{"compound": "Er5Pd2In4", "space_group": "Pbam", "method": "r2SCAN", "d_NN(Er–Pd) [Å]": 2.80, "d_NN(Pd–In) [Å]": 2.92, "d_NN(Er–In) [Å]": 3.18}
{"compound": "Fe1 Mn1 V1", "space_group": "P3m1", "method": "r2SCAN", "d_NN(V–Fe) [Å]": 2.47, "d_NN(V–Mn) [Å]": 2.50, "NN Fe–Fe separation [Å]": 2.52, "d_NN(Mn–Fe) [Å]": 2.53}
{"compound": "Li2FeP2O7", "space_group": "P21", "method": "r2SCAN+U", "d_NN(P–O) [Å]": 1.51, "d_NN(Li–O) [Å]": 1.90, "d_NN(Fe–O) [Å]": 2.04}
{"compound": "Ag3 Au2 Ba3", "space_group": "Cmcm", "method": "r2SCAN", "NN Ag–Ag separation [Å]": 2.75, "d_NN(Ag–Au) [Å]": 2.81, "d_NN(Ba–Au) [Å]": 3.43}
{"compound": "YRh4Ga3", "space_group": "R-3m", "method": "r2SCAN", "d_NN(Rh–Ga) [Å]": 2.46, "d_NN(Y–Rh) [Å]": 2.79}
{"compound": "C8H13N2O5P", "space_group": "Pc", "method": "r2SCAN+rVV10", "d_NN(H–O) [Å]": 1.02, "d_NN(H–N) [Å]": 1.05, "d_NN(C–H) [Å]": 1.09, "d_NN(C–O) [Å]": 1.23, "d_NN(C–N) [Å]": 1.33, "d_NN(P–O) [Å]": 1.51}
{"compound": "La2 Ni4 Pt1 Sb3", "space_group": "P-4m2", "method": "r2SCAN", "d_NN(Ni–Sb) [Å]": 2.50, "d_NN(Ni–Pt) [Å]": 2.53, "d_NN(La–Pt) [Å]": 3.34}
{"compound": "Y2Au3Al6", "space_group": "P-62m", "method": "r2SCAN", "d_NN(Au–Al) [Å]": 2.51, "d_NN(Y–Au) [Å]": 3.21}
{"compound": "Al4 Ni1", "space_group": "C2/c", "method": "r2SCAN", "d_NN(Ni–Al) [Å]": 2.35, "NN Al–Al separation [Å]": 2.56}
{"compound": "In2 K1 Mg3", "space_group": "Immm", "method": "r2SCAN", "d_NN(Mg–In) [Å]": 2.90, "NN K–K separation [Å]": 3.39}
{"compound": "O8 Pr1 Rb1 W2", "space_group": "C2/c", "method": "r2SCAN", "d_NN(W–O) [Å]": 1.77, "d_NN(Pr–O) [Å]": 2.41, "d_NN(Rb–O) [Å]": 2.94}
{"compound": "Ge1 Pt1 Rh1", "space_group": "F-43m", "method": "r2SCAN", "d_NN(Pt–Ge) [Å]": 2.49, "d_NN(Rh–Ge) [Å]": 2.49}